Simulation summary

[DFT-PBEsol] PtZn₂Ge in P6₃/mmc, no. 194: formation enthalpy = -0.27 eV/atom
[hybrid DFT (HSE06)] OsAl₂B₂ in P4/mbm, no. 127: formation enthalpy = -0.31 eV/atom
[hybrid DFT (HSE06)] CuGa₂Te₄ in Ama2, no. 40 (remark: doubtful: it includes the strain energy of another functional's geometry): formation enthalpy = -0.31 eV/atom
[MS2] LuNbN2 in P63/mmc: formation enthalpy = -1.58 eV/atom
[PET-OMat-S (machine-learned potential)] Pt5NiAs in P4/mmm: formation enthalpy = -0.11 eV/atom
[DFT (LDA)] PdTeSe in Pmn2₁, no. 31: formation enthalpy = -0.28 eV/atom
[PET-OMat-S (machine-learned potential)] Mg₄La₄Al₃CdIn₄ in P4̄3m, no. 215: formation enthalpy = -0.31 eV/atom
[PET-MAD-S 1.6 (machine-learned potential)] HfTi₃SiC₂ in Cmcm, no. 63: formation enthalpy = -0.91 eV/atom
[PET-MAD-S 1.6 (machine-learned potential)] Cu₂SnS₃ in P3̄m1, no. 164: formation enthalpy = -0.26 eV/atom [experiment: Cu2SnS3 (phase not stated): formation enthalpy = -0.45567 eV/atom (298 K, from measured reaction enthalpy plus reference data)]
[DFT-PBEsol] CsSnI2Br in Pmmm, started as Pmmm: formation enthalpy = -1.18 eV/atom
[MACE-MPA-0 (machine-learned potential)] Ca₂Sc₃Se₆ in C2/m, no. 12: formation enthalpy = -1.83 eV/atom
[DFT (LDA)] Ti₂MoAl in P4/mmm, no. 123: formation enthalpy = -0.36 eV/atom
[DFT (r2SCAN)] CsNa₂NbSe₄ in I4̄2m, no. 121: formation enthalpy = -1.24 eV/atom
[DFT-PBEsol] BaPdBiO6 in P312: formation enthalpy = -1.19 eV/atom
[DFT-PBEsol] Hg₄SiGe₃ in Pmm2, no. 25: formation enthalpy = 0.20 eV/atom
[DFT (r2SCAN)] Hf2Mg2C in R-3m: formation enthalpy = -0.41 eV/atom